First-principles data

theta-Al₂O₃, N-for-O substitution (NO), charge 0, spin 1/2, on the O site with 3 Al at a mean 1.79 Å, about Cs symmetry, nucleus: O with 3 Al at 1.76 to 1.88 Å, 2.61 Å from the atom with the most spin
functional: HSE06
isotropic hyperfine interaction with the oxygen-17 nucleus: -22.1 MHz
¹⁷O anisotropic hfi parameter (A∥ − a)/2: -9.57 MHz
¹⁷O quadrupole coupling constant: 3.13 MHz
EFG asymmetry parameter η: 0.38
N↑ − N↓ in the atom's Voronoi cell: 0.054 electrons
Ns↑ − Ns↓ in the atom's PAW sphere: 0.003 electrons

α-quartz O₂Si, silicon–oxygen divacancy (VSi–VO), charge -1, spin 1/2, about C1 symmetry, nucleus: O with 2 Si at 1.60 to 1.65 Å, 2.7 Å from the atom with the most spin
functional: r2SCAN on HSE06 geometries
remark: in a test radical the isotropic part was over 25% off the all-electron value
isotropic hyperfine interaction with the oxygen-17 nucleus: -7.26 MHz
¹⁷O anisotropic hfi parameter (A∥ − a)/2: -2.04 MHz

monoclinic HfO₂, Si–C defect pair (SiHf–CO), charge +3, spin 1/2, on the O site with 3 Hf at a mean 2.08 Å, about C1 symmetry, nucleus: O with 1 Si at 1.75 Å and 3 Hf at 2.20 to 2.42 Å, 2.62 Å from the atom with the most spin
functional: PBEsol on HSE06 geometries
isotropic hyperfine interaction with the oxygen-17 nucleus: -6.13 MHz
¹⁷O anisotropic hfi parameter (A∥ − a)/2: -2.83 MHz
¹⁷O quadrupole coupling constant: -2.41 MHz
N↑ − N↓ in the atom's Voronoi cell: 0.018 electrons

β-Ga₂O₃ (space group C2/m, monoclinic), vacancy–F defect pair (VGa–FO), charge +1, spin 3/2, on the Ga site with 4 O at a mean 1.84 Å and the O site with 3 Ga at a mean 1.91 Å, about Cs symmetry, nucleus: O with 2 Ga at 1.87 to 1.99 Å, with the most spin, mean of 2 alike
functional: DD-PBE0 on HSE06 geometries
remark: the ground state is unsure
isotropic hyperfine interaction with the oxygen-17 nucleus: -18.6 MHz
¹⁷O anisotropic hfi parameter (A∥ − a)/2: -44.0 MHz
¹⁷O quadrupole coupling constant: -13.5 MHz
N↑ − N↓ in the atom's Voronoi cell: 0.897 electrons